HSE06 predicts that Nb4VCrC2N4 in Cm has a V/N of 10 Å³/atom.
MACE-MPA-0 (machine-learned potential) predicts that Sn2GeSe3 in P3m1 (ε_biax = -0.8% in the (11-20) plane) (remark: doubtful) has an E_strained − E_unstrained of 0.883 meV/atom and a mean in-plane stress (negative in compression) of -0.680 GPa.
MS-B86bl gives LaYPd2 in Pm a D(E) averaged from about 0.4 eV below to about 0.4 eV above EF of 0.672 states/eV per atom.
r2SCAN predicts that 6H-SiC has an a-axis length of 3.078 Å, a c lattice constant of 15.10 Å, a mass per unit volume of 3.225 g cm⁻³, an avg. NN distance rNN of 1.885 Å, a shortest Si–neighbor distance in the first coordination shell of 1.884 Å and a distance from Si to its farthest first-shell neighbor of 1.893 Å. When it is measured, a = 3.08, c = 15.11 Å (α, hexagonal, 300 K) and the density is 3.2 g/cm³ (α (6H)).